Computed values

With HSE06 ΔSCF on r2SCAN+rVV10 geometries, we obtain for an O atom (in C2H3O2; bonded to C, and to In of the surface) of reacted acetic acid (split into C2H3O2 (on In and Zn) and H (on O)) on bare non-crystalline InGaZnO4 (adsorbed at a surface density of 0.86 × 10¹⁴ per cm²) (remark: not checked against measurements; one small patch, and a learned potential made the glass; other products may be lower) a ΔBE(O 1s) vs. O bonded to C in AcOH(g) of -0.17 eV.